[PBEsol on r²SCAN+rVV10 geometries] a (111) superlattice of perovskite SrZrO3 and BaZrO3, 2 and 2 cation planes in turn, stress-free, space group P-1, pseudocubic axes a ≤ b ≤ c (remark: not checked against measurements): mean Z*_aa(Sr) = 2.50 e, mean Born effective charge Z*_bb of Sr = 2.58 e, site-averaged BEC of Sr along c = 2.57 e, mean Z*_aa(Ba) = 2.62 e, mean Born effective charge Z*_bb of Ba = 2.71 e, site-averaged BEC of Ba along c = 2.73 e